DFT results

Calculations on a sheet of PdTa2S3Se3 [Cm] (2L) with DFT-LDA (remark: doubtful) yield a WF of 5.66 eV.

Calculations on the (100) surface of FeNiB2 [Pmn21] (7.7 Å film) with GGA-PBEsol (remark: doubtful) yield a WF of 5.19 eV.

With WC, we obtain for the (10-10) surface of NiAs-type VP [P63/mmc] (5.3 Å film) a WF of 4.89 eV.

Calculations on a (101)-oriented ditungsten boride surface [I4/mcm] (t_film = 3.6 Å) with r2SCAN meta-GGA yield a WF of 4.00 eV.

With r2SCAN meta-GGA, we obtain for a (100)-oriented D022 vanadium trialuminide surface (t_film = 5.6 Å) (remark: doubtful) a WF of 4.47 eV.

Calculations on the (0001) surface of Ge [P63/mmc] (5.0 Å film) with WC yield a WF of 4.18 eV. When Ge (Fd-3m) is measured, the work function is 4.8 eV (in vacuum).

Calculations on the (100) surface of PtNiSiGe [P21] (10.8 Å film) with r2SCAN meta-GGA yield a WF of 4.89 eV.

Calculations on the (11-20) surface of CSi3 [R3m] (10.0 Å film) with GGA-PBEsol yield a WF of 4.75 eV.